Formula, Symmetry, Functional, Remark, Energy of mixing from Al2AsSb and Al2PSb in the R3m structure [meV/atom]
monoclinic Al6AsP2Sb3, Cm, PBE, doubtful: it includes the strain energy of another functional's geometry, -0.471